Within r2SCAN+rVV10, an O atom (bonded to Mo, and to In of the surface; one of 2 alike) of intact adsorbed MoO2Cl2 on clean InP(110) (coverage 0.68 per nm²) is found to have a d_O-Mo of 1.74 Å, an adsorbate–substrate bond distance d(O–In) of 2.42 Å and a vertical position with respect to the top non-H surface atom prior to adsorption of 0.8 Å.